Computed values

compound  symmetry  system  theory  remark  result
bare rhodium (111) substrate  -  band of the antisymmetric Rh-N stretch of NH2 bonded to two Rh (2 modes per cell) at the reacting site after the step N2H4 → NH2* + NH2* (N2H4 dissociates at its N-N bond), A_cell = 1.0 nm²  GGA-PBEsol  such values missed their lab check in r2SCAN+rVV10; the product may have lower forms  ω_harm (intensity-weighted mean) 374 cm-1
cubic (zinc-blende) ZnS(110) with H₂S adsorbed two-thirds molecularly and one-third dissociatively as SH and H, at one molecule per surface Zn site  -  band of the torsion of SH2 bonded to Zn (one mode per cell) at the reacting site after the step S-H* + MoO2Cl2 → S-MoO2Cl* + HCl, A_cell = 1.2 nm²  rev-vdW-DF2  the product may have lower forms; less sure, as it couples to atoms that were held  harmonic normal-mode frequency 315 cm-1
hexagonal La2O3  P-3m1  N on O's site next to a vacancy of La, charge +4, at a 4-fold site of O, C1 symmetry, local vibrational mode: the highest of 6  PBEsol at r2SCAN's lattice  its lab check passed, but had no case like this  mode frequency (harmonic) 1439 cm-1
hydroxylated α-cristobalite SiO₂(101) (single silanols, 4.9 OH/nm²)  -  band of the torsion of OH bonded to Si (mixed with the bend of OH bonded to Zr; one mode per cell) at the reacting site before the step Zr-O-H* + Hf(NMe2)4 → Zr-O-Hf(NMe2)3* + HNMe2 (earlier: ZrCl4 binds at O-H and loses Cl as HCl, then H2O replaces the grafted group's Cl with OH, releasing HCl (three times)), A_cell = 1.6 nm²  GGA-PBEsol  such values missed their lab check in r2SCAN+rVV10  harmonic normal-mode frequency 864 cm-1